Simulation summary

| crystal | symmetry | case | theory | result |
|---|---|---|---|---|
| Sr6IrPt | P-31c | neutral Pt-on-Ir antisite, 32-atom cell | DFT (PBEsol) | density of states within about 0.4 eV of the Fermi level 0.604 states/eV per atom |
| Mg-In-Sn compound MgIn12Sn3 | P4/mmm, #123 | Sn_{In}^0 (site 4 of 5), 32-atom cell | HSE06 hybrid DFT | density of states within about 0.4 eV of the Fermi level 0.388 states/eV per atom |
| Mn2Ni3Ge (manganese nickel germanide) | R-3m, #166 | Al_{Ge}, 1 in 4 | GAM | density of states within about 0.4 eV of the Fermi level 0.649 states/eV per atom; spin polarisation near the Fermi level -29.85 %; net spin moment of the cell 36.32 μB; largest spin moment on one atom 3.920 μB |
| Sc2Co2Si | C2/m | - | AM05 | density of states within about 0.4 eV of the Fermi level 0.959 states/eV per atom |